Computed values

DFT-LDA predicts that substitutional Sn on the Sb site in Ti₄AuSbN₂ (P6̄m2) (sublattice concentration 1/4) (remark: doubtful: it includes the strain energy of another functional's geometry) has a substitution energy of -0.32 eV.

GGA-PBEsol predicts that substitutional Au on the Zn site (site 2 of 2) in Ti₁₂AgZn₃ (P4/mmm) (sublattice concentration 1/6) has a substitution energy of -0.52 eV.

TPSS predicts that Hg substituting for Zn in Cd2ZnSSe2 (P3m1) (1 in 4) (remark: doubtful: it includes the strain energy of another functional's geometry) has a substitution energy of 1.01 eV.

r²SCAN gives substitutional Na on the Ge site in quartz-type germanium dioxide (sublattice concentration 1/9) a substitution energy of 5.81 eV.

MACE-MPA-0 (machine-learned potential) predicts that In substituting for Mg (4-fold site) in RbMg4Sb3 (R-3m) (1 in 16) has a substitution energy of 0.86 eV.

GGA-PBEsol gives substitutional Pt on the Si site in wurtzite-stannite Cu₂CdSiS₄ (sublattice concentration 1/4) a substitution energy of 2.84 eV.

SevenNet-l3i5 (machine-learned potential) predicts that substitutional In on the Pt site (site 3 of 3) in VPt₃Se₅Te₃ (P3m1) (sublattice concentration 1/9) (remark: doubtful: it includes the strain energy of another functional's geometry) has a substitution energy of 0.35 eV.

r2SCAN+rVV10 predicts that substitutional Ta on the Nb site in A15 niobium-germanium (sublattice concentration 1/24) has a substitution energy of 0.16 eV.

PET-OMat-S (machine-learned potential) predicts that substitutional Te on the As site in luzonite Cu₃AsS₄ (sublattice concentration 1/5) has a substitution energy of 1.01 eV.

r²SCAN predicts that substitutional N on the O site in Ba₂MgUO₆ (Fm3̄m) (sublattice concentration 1/18) (remark: doubtful: it includes the strain energy of another functional's geometry) has a substitution energy of 5.48 eV.

GGA-PBEsol predicts that Se substituting for O (3-fold site) in RbH3O2 (Cc) (1 in 12) has a substitution energy of 2.21 eV.

r2SCAN+D3(BJ)+SOC gives Nb substituting for Hf in HfRhCuZn (F-43m) (1 in 8) (remark: doubtful: it includes the strain energy of another functional's geometry) a substitution energy of 0.94 eV.

r²SCAN predicts that substitutional In on the Si site in Ta₂Si (ditantalum silicide) (I4/mcm) (sublattice concentration 1/8) has a substitution energy of 3.38 eV.

HSE06+D3(BJ) predicts that substitutional Cu on the Zn site in LiZnCl₃ (Cmc2₁) (sublattice concentration 1/6) (remark: doubtful: it includes the strain energy of another functional's geometry) has a substitution energy of 2.34 eV.

r²SCAN predicts that Ti substituting for Mn in L12 MnNi3 (Pm-3m) (1 in 8) has a substitution energy of -0.78 eV.

GGA-PBEsol gives substitutional Zr on the Nb site in Ba₄CaNb₃O₁₂ (Im3̄m) (sublattice concentration 1/6) a substitution energy of -2.00 eV.

rev-vdW-DF2 gives substitutional Cd on the Zn site in Cu₂ZnSnS₄ (CZTS) (Pmn2₁) (sublattice concentration 1/4) (remark: doubtful: it includes the strain energy of another functional's geometry) a substitution energy of 0.42 eV.

r2SCAN+rVV10 predicts that substitutional Sb on the Sn site (site 2 of 2) in Sn₂PtS₃Se₃ (P3m1) (sublattice concentration 1/8) (remark: doubtful: it includes the strain energy of another functional's geometry) has a substitution energy of 1.09 eV.

r2SCAN+D3(BJ) predicts that substitutional P on the O site in BaLu₂O₄ (I4₁/amd) (sublattice concentration 1/16) (remark: doubtful: it includes the strain energy of another functional's geometry) has a substitution energy of 6.10 eV.

N12 predicts that Ir substituting for Ga in SC16 GaAs (Pa-3) (1 in 16) (remark: doubtful: it includes the strain energy of another functional's geometry) has a substitution energy of 1.29 eV.

r²SCAN gives substitutional Ru on the Ir site in Ti₃Ir₂Si₃ (Cmcm) (sublattice concentration 1/12) a substitution energy of 0.55 eV.

vdW-DF-cx gives W substituting for Mo in Ta2Mo (C2/m) (1 in 12) (remark: doubtful: it includes the strain energy of another functional's geometry) a substitution energy of 0.16 eV.

MS-PBEl gives substitutional O on the N site (next to 4 Nb, 1 Ti and 1 Zr) in Zr₂TiNbN₄ (P4mm) (sublattice concentration 1/16) (remark: doubtful: it includes the strain energy of another functional's geometry) a substitution energy of -1.09 eV.

r2SCAN+rVV10+SOC gives substitutional Sc on the Y site in SrYCuS₃ (Cmcm) (sublattice concentration 1/6) a substitution energy of 0.58 eV.

r²SCAN predicts that substitutional Zn on the Ni site (10-fold site) in VNi₅In (P4/mmm) (sublattice concentration 1/20) has a substitution energy of 0.43 eV.

PET-OMAD-S (machine-learned potential) gives substitutional Cd on the Zn site (site 2 of 4) in BeZn₇Te₈ (Amm2) (sublattice concentration 1/14) a substitution energy of 0.09 eV.

PBEsol+D3(BJ) gives substitutional N on the Se site in tetragonal copper cadmium germanium selenide (sublattice concentration 1/16) (remark: doubtful: it includes the strain energy of another functional's geometry) a substitution energy of 1.18 eV.

TM predicts that substitutional Se on the Bi site in RbGaBiH (P3m1) (sublattice concentration 1/9) (remark: doubtful: it includes the strain energy of another functional's geometry) has a substitution energy of -0.70 eV.

PET-OMAD-S (machine-learned potential) gives substitutional In on the Ca site in infinite-layer CaCuO₂ (sublattice concentration 1/8) a substitution energy of 3.52 eV.

rVV10 gives substitutional Br on the Te site (site 3 of 6) in BiInSb₂Te₆ (Cm) (sublattice concentration 1/18) a substitution energy of -0.67 eV.

SevenNet-l3i5 (machine-learned potential) gives substitutional Cd on the Zn site in LaZnIn (P6₃mc) (sublattice concentration 1/8) a substitution energy of 0.01 eV.

r²SCAN gives substitutional Cd on the Mg site in Mg₂TaPt₃ (P4/mmm) (sublattice concentration 1/8) a substitution energy of 0.91 eV.